- Au2PdCuIn2 (C2): PBEsol mean distance from the Pd site to its 10 nearest neighbours 2.743 Å